Calculated properties

Calculations on half-Heusler YPdSb with revTPSS yield a volume of 23.2 Å³/atom.